First-principles data

[DFT-PBEsol] S3SeTiW, two-dimensional structure (remark: doubtful): E_vac − EF = 5.8 eV
[DFT (r2SCAN)] niobium(IV) sulfide (NbS2), two-dimensional structure: E_vac − EF = 5.4 eV
[DFT (r2SCAN)] HfS6TaZr, two-dimensional structure (remark: doubtful): E_vac − EF = 5.3 eV
[HSE12s] GeSeTe, two-dimensional structure, under an in-plane biaxial strain of -1%: E_vac − EF = 5.3 eV
[DFT (r2SCAN)] C12In, two-dimensional structure (remark: doubtful): E_vac − EF = 3.5 eV
[HSEsol] S2Se2SnZr, two-dimensional structure (remark: doubtful): E_vac − EF = 6.3 eV
[DFT-PBEsol] americium(III) oxybromide (AmOBr), two-dimensional structure, under an in-plane biaxial strain of +1.5% (remark: doubtful): E_vac − EF = 5.4 eV
[DFT (LDA)] Se8Sn3Ti, two-dimensional structure, lattice parameters set to ZrSn3Se8 values: E_vac − EF = 5.9 eV
[r2SCAN+rVV10] WMo2ReS8, sheet, -2% uniaxial strain along a shortest lattice vector: E_vac − EF = 4.2 eV
[DFT (LDA)] TaS2, sheet: E_vac − EF = 5.4 eV
[DFT (r2SCAN)] MoReSe4, two-dimensional structure, uniaxially strained by +1% along a shortest lattice vector, transverse dimensions unchanged: E_vac − EF = 4.4 eV
[DFT (r2SCAN)] ordered NbS1.5Te0.5, two-dimensional structure, uniaxial strain εxx = +0.8%, x ∥ shortest lattice vector (remark: doubtful): E_vac − EF = 5.9 eV
[DFT-PBEsol] MoRe2S6, two-dimensional structure: E_vac − EF = 4.3 eV
[HSE06+D3(BJ)] ordered Sn0.5Ge0.5Bi2Se4, two-dimensional structure, under an in-plane biaxial strain of +2% (remark: doubtful): E_vac − EF = 6.1 eV
[DFT-PBEsol] molybdenum(IV) telluride (MoTe2), two-dimensional structure, under an in-plane biaxial strain of +1.6%: E_vac − EF = 4.6 eV